Task: estimate the MS0 result for a slab cut parallel to the (100) plane of CeCu₂Si₂ (ca. 8 Å thick).
Answer: density of states within about 0.2 eV of the Fermi level 1.154 states/eV per atom